monoclinic K$_2$ReBr$_6$ by r²SCAN+rVV10 -> calculated band gap 1.66 eV
manganese titanium oxide MnTiO$_4$ [I4$_1$md, #109] by DFT (PBE) -> largest atomic moment 2.30 μB, magnetisation 0.00 T, lead of parallel spins over the best other order -25 meV per magnetic atom